First-principles data

Ge₈Se₃STe₄, sheet | DFT (PBEsol) | mixing energy relative to isostructural Ge₂SeTe and Ge₂STe sheets: -0.450 meV atom⁻¹